{"compound": "Nb5As2Se2", "space_group": "C2/m, no. 12", "system": "(10-1) face", "method": "r2SCAN", "adsorption energy of whole CO in r2SCAN [eV]": -1.33}